First-principles data

Formula  Case  Theory  Remark  Result
germanium-I  $\mathrm{Te_{Ge}}$ defect, at the measured lattice, charge +2, atom: Ge with 3 Ge at 2.45 Å and 1 Te at 2.71 Å, 2.7 Å from the defect  r2SCAN ΔSCF  such values missed their lab check; one k-point can split like atoms by about 0.3 eV  initial-state term of ΔE$_{B}$(Ge 2p) (defective minus perfect crystal) 0.93 eV
clean Si(111)-2×2 with adatoms  reaction SiH3Cl(g) → SiH2Cl* + H* (dissociative adsorption; SiH2Cl goes to the Si rest atom and H to the Si adatom) at an adatom and the nearest rest atom (bare Si and bare Si), 1.54 nm² cell  rev-vdW-DF2//r2SCAN+rVV10  not checked against measurements  adsorption energy E$_{ads}$ of the reactant (negative = exothermic) -0.40 eV; E(product) − E(separated reactants) -1.83 eV